According to PBEsol ΔSCF on r2SCAN+rVV10 geometries, a surface Mo atom (bonded to 2 O and 10 Mo, and to O of the adsorbate; 1.1 Å below the adsorbate-free surface's top heavy atom) beside reacted CF3COOH (split into C2F3O2 (on Mo) and H (on Mo)) on (110) surface of molybdenum with a 2×1 superstructure of oxygen in threefold hollows at half-monolayer coverage (adsorbed at a surface density of 0.89 × 10¹⁴ per cm²) (remark: its lab check passed, but had no case like this; other products may be lower) has a core-level Mo 3d5/2 binding energy (from the Fermi level, calibrated to one measured line) of 228.30 eV and a core-level Mo 3d5/2 binding-energy shift (relative to the substrate's own line) of 0.41 eV.